First-principles data

compound  symmetry  system  theory  remark  result
a free-standing (010) film of 6 cation layers cut from polar orthorhombic (Pca21) Hf0.5Zr0.5O2  -  polar axis c, Hf and Zr in alternate planes, at -3% biaxial strain, bare  one-shot HSE06 on r²SCAN+rVV10 orbitals and geometries  not checked against measurements; the k-mesh can miss a band edge  mean ionization potential (IP) of the top and bottom surfaces 8.41 eV; χ (mean of both faces) 3.09 eV; computed E_gap (counting any surface states) 5.3 eV
gas-phase dissociation SiH3(OPh) → SiH3 + OPh  -  -  PBE0-D3(BJ)//ωB97X-D3(BJ)  not checked against measurements  bond strength (BDE, 0 K) 3.71 eV
bare AlN(10-10)  -  O atom (bonded to H and O; donating an H bond to N) of intact adsorbed H2O2, coverage 1.08 per nm²  r²SCAN+rVV10  at best metastable, as a reacted form is lower  interatomic distance between bonded O and H atoms 1.08 Å; interatomic distance between bonded O atoms 1.47 Å; H···N hydrogen-bond length (as donor) 1.51 Å; height h above the top non-H atom of the adsorbate-free slab 2.2 Å
bare Mo(110)  -  reaction MoCp2H2 → C10H11Mo* + H* (by C-H scission; MoCp2H2 = bis(cyclopentadienyl)dihydridomolybdenum) at a full inhibitor layer of (dimethylamino)trimethylsilane (bound by SiMe3(NMe2) → SiC5H14N* + ½ H2; 2.0 per nm²), 1.54 nm² cell, gas at 10 Pa  transition-state theory on rev-vdW-DF2//r²SCAN+rVV10  not checked against measurements; from a constrained structure, not a true saddle; the inhibitors move aside, over an unknown barrier; the top may be a constrained point on the way into the layer; with estimated vibrations  lg(r_net / s⁻¹) per site, competing pathways excluded, T = 150 °C -3.6; lg(r_net / s⁻¹) per site, competing pathways excluded, T = 250 °C -3.2; lg(r_net / s⁻¹) per site, competing pathways excluded, T = 350 °C -2.8
bare α-quartz SiO2(0001), closed by siloxane bridges  -  recoil ejection of Si from the surface, 26.31 eV primary knock-on atom Si, 0.63 Å deeper than the outermost atom, 4 Si–O bonds to the slab, directed along the normal toward vacuum, 1.44 nm² cell, 0 K, one simulation  r²SCAN molecular dynamics  -  elevation of Si relative to its starting height at an elapsed time of 37.79 fs 3.56 Å; elevation of Si relative to its starting height at an elapsed time of 48.19 fs 4.09 Å; elevation of Si relative to its starting height at an elapsed time of 58.22 fs 4.53 Å; elevation of Si relative to its starting height at an elapsed time of 71.94 fs 5.06 Å; elevation of Si relative to its starting height at an elapsed time of 84.36 fs 5.50 Å
benzotriazole adsorbed on bare α-MoO3(010)  -  intact molecule, surface coverage 0.77 nm^-2  r²SCAN+rVV10  the gap nearly closes, so it's sensitive to the cell and method  nearest nonbonded approach of adsorbate H to surface O 2.47 Å
amorphous mixed oxide of indium, gallium and zinc in the atomic proportions 1:3:2  -  O atom (bonded to 1 Ga and 3 Zn at 1.86 to 2.07 Å), undefected host, quenched structure no. 5  DFT (r2SCAN)  such values missed their lab check; a learned potential made the glass  ¹⁷O QCC (C_Q) -3.04 MHz; electric field gradient asymmetry parameter 0.78
wurtzite Al0.67Sc0.33N with Si on 6.25% of the cation sites and compensating vacancies on 2.08% of the cation sites  -  stress-free, one quasi-random Al28Sc16Si3N48 cell  r²SCAN+rVV10  -  effective number of nearest neighbors of N 3.6; mean bond distance of N to its bonded neighbours 1.925 Å
elementary step CHCOH* + * → CHCO* + H* on Cu(111)  -  -  harmonic transition-state theory on optB88-vdW//rev-vdW-DF2  the same calculation in rev-vdW-DF2 missed its lab check on barriers; a much lower path may exist  log10 of the forward rate coefficient in s⁻¹ at 200 °C 3.0; log10 of the forward rate coefficient in s⁻¹ at 300 °C 5.0; log10 of the forward rate coefficient in s⁻¹ at 400 °C 6.4; log10 of the backward rate constant in site⁻¹ s⁻¹ at 300 °C and unit coverages 0.7; common logarithm of the reaction probability per molecule striking the surface from the gas at 300 °C 0.0
interstitial oxygen in low-density amorphous InGaZnO₄ (5.24 g/cm³)  -  at a site where it rests at charge 0 as a peroxide ion, with O bonded to Ga at 1.99 Å, In at 2.21 Å, and O bonded to Zn at 2.07 Å, In at 2.25 Å, Zn at 2.29 Å  HISS  a learned potential made the glass; not checked against measurements, and a related check on crystals missed; a single hole may be bound too weakly; one site in one model; a lower form of another sort isn't counted  charge-state transition level (0/-) under the CBM 0.69 eV; charge-state transition level (0/-) referenced to the VBM 2.69 eV
HfSiO₄  I4₁/amd  hydrogen interstitial, net magnetization 1 μB (q = 0), 0 μB (q = -1)  HISS + one-dimensional multiphonon theory with HSE06 coupling  one charge is never the lowest (negative U); one vibration describes it poorly; such values missed their lab check badly, and real capture can be far faster  direct NMP electron capture cross section, 300 K, charge state 0 5.4e-16 cm²
amorphous mixed oxide of indium, gallium and zinc in the atomic proportions 5:1:3  -  O atom (neighbours Zn at 1.96 Å (which has 4 O), In at 2.04 Å (5 O), In at 2.15 Å (5 O), In at 2.41 Å (6 O)), pristine, quenched model 4, 1 eV broadening, energies calibrated against the measured ZnO peak  r²SCAN with half a core hole  not checked against measurements; a learned potential made the glass  O K-edge σ_abs at peak 1 of 2 0.92 Mb; O K-edge absorption cross section at the 2nd of 2 peaks 1.02 Mb
W₂As₃  C2/m  r2SCAN-relaxed structure, b < c < a  r²SCAN + spin-orbit coupling  -  ρλ product (constant mean free path, from the direction-averaged conductivity) 32.7 ×10⁻¹⁶ Ω m²
alpha-Ge  -  yttrium substitutional, net magnetization 0 μB (q = +1), 1 μB (q = 0)  hybrid DFT (HSE06)  it has rearranged away from the named sites; one charge is never the lowest (negative U); such barriers missed their lab check, and real ones can be far lower  E_b (Marcus), hole capture, q = 0 0.00 eV
bare Rh(111) surface  -  surface Rh atom (bonded to 9 Rh, and to I of the adsorbate; level with the adsorbate-free surface's top heavy atom; one of 9 alike) beside reacted SiI4 (split into ISi (on Rh) and 3 × I (on Rh)), 1.01 nm⁻² coverage  RPBE ΔSCF on r²SCAN+rVV10 geometries  its lab check passed, but had no case like this; other products may be lower  Rh 3d5/2 core-electron binding energy (CEBE) from E_F on a scale anchored to one measured line 306.88 eV; rhodium 3d5/2 core-electron binding energy shift (ΔCEBE) from the same level in the substrate -0.34 eV
diamond cubic Si  Fd3̄m  calcium interstitial, most stable geometry for each charge state  hybrid DFT (HSE06)  -  charge-state transition level (2+/+) referenced to the VBM 0.90 eV; pressure coefficient of the (+2/+1) transition level relative to the valence band maximum -18 meV/GPa; pressure derivative of the (+2/+1) level depth below the conduction-band minimum 0 meV/GPa
gas-phase reaction NbMe5 + H2O → NbMe4(OH) + CH4  -  -  r²SCAN-D4//PBE0-D3(BJ)  not checked against measurements; the barrier from the reactants' complex may be much higher  ΔH^‡ at 298 K for one step, referenced to isolated reactants 3.2 kJ mol⁻¹
ZB GaAs  -  arsenic vacancy, charge 0, spin 1/2, about Cs symmetry, nucleus: As with 4 Ga at 2.45 to 2.46 Å, 6.28 Å from the atom with the most spin, mean of 2 alike  PBEsol on HSE06 geometries  this charge is never the stable one; the isotropic part lacks core polarization; in a test radical the isotropic part was over 25% off the all-electron value  A_iso(⁷⁵As) 67.1 MHz; ⁷⁵As dipolar hyperfine coupling A_dip (A∥ = A_iso + 2A_dip) 4.97 MHz
C  Fd3̄m  ruthenium substitutional, with 1 × 10²⁰ cm⁻³ of charge-neutral defects  r²SCAN + T-matrix and Boltzmann transport  this method missed its lab check  loss of lattice thermal conductivity (LTC) at 300 K 77 %; added lattice thermal resistivity Δ(1/κ_L) at 300 K 1.4 m K/kW
surface-hydroxylated m-HfO₂(1̄11) (2.3 OH_t and 2.3 OH_br per nm²)  -  Cl atom (in Cl4Ta; bonded to Ta; one of 2 alike) of the adsorbed product of the step O-H* + TaCl5 → O-TaCl4* + HCl, 0.76 nm⁻² coverage  r²SCAN ΔSCF on r²SCAN+rVV10 geometries  its lab check passed, but had no case like this; the product may have lower forms  Cl 2p3/2 XPS binding energy referred to the vacuum level of the surface before adsorption and calibrated to a single measured peak 203.63 eV
amorphous gallium zinc oxide with an atomic Ga:Zn ratio of 1:5  -  Zn atom (with a share of the trapped electrons; neighbours O at 2.00, 2.00 and 2.18 Å; nearest metal Zn at 2.41 Å; 2.6 Å from the defect) at interstitial H (charge -1; as a hydroxyl; nearest metals Zn at 2.5 Å, Zn at 2.5 Å, Zn at 2.6 Å, Zn at 2.6 Å and Zn at 3.1 Å)  DFT (r2SCAN)  such values missed their lab check; a learned potential made the glass; metals trap two of the electrons, and in HSE06 such forms are almost never as stable as charge +1; includes a lasting rearrangement of the glass  ⁶⁷Zn quadrupolar coupling constant C_Q 19.2 MHz; electric field gradient asymmetry parameter 0.34
aqueous cleavage of the Zn-O bond of Zn(OH)(H2O)2-OIn(OH)2(H2O) (a cluster model of an oxide of In, Ga, Zn or Sn, such as IGZO or ITO) by H2O2 (keeping its O-O bond)  -  3 added explicit waters, c(etchant) = 1 mol/L, via initial addition of the new group to the metal  PBE0-D3(BJ)/SMD//B3LYP-D4  this method missed its lab check; includes the metal's uptake of water; the metal may hold too few waters; forms with a further bridge, which can be much lower, were left out  Gibbs energy change ΔG for forming the prereaction complex from the separated reactants at 25 °C -9.0 kJ mol⁻¹; relative Gibbs free energy of TS1 (Zn-O bond forming and 2 H transfers, 25 °C, separated reactants set to zero) 17.1 kJ mol⁻¹; ΔG(separated reactants → intermediate) at 25 °C, with the bond still intact and a new ligand other than water on the metal -5.0 kJ mol⁻¹; ΔG_TS2 relative to the free reactants (Zn-O breaking, T = 25 °C) 27.5 kJ mol⁻¹; G_rel of the product complex (25 °C, reference: infinitely separated reactants) 12.1 kJ mol⁻¹
1T-HfS₂  -  zirconium at the hafnium position  hybrid DFT (HSE06)  -  Zr–S nearest-neighbour bond length for charge 0 2.54 Å; zirconium displacement from the lattice site in the 0 charge state 0.00 Å
clean RuAl(110) surface  -  surface Al atom (bonded to 6 Ru and 3 Al, and to C and Ru of the adsorbate; level with the adsorbate-free surface's top heavy atom) beside intact adsorbed tricarbonyl(2,3-dimethylbutadiene)ruthenium, 1.00 nm⁻² coverage  r²SCAN ΔSCF on r²SCAN+rVV10 geometries  its lab check passed, but had no case like this; at best metastable, as a reacted form is lower  aluminum 2p3/2 core-electron binding energy shift (ΔCEBE) from the same level in the substrate 0.45 eV; Al 2p3/2 BE shift from the substrate line (initial-state part only) 0.52 eV; Al 2p3/2 core-level shift from the substrate line (final-state part only) -0.07 eV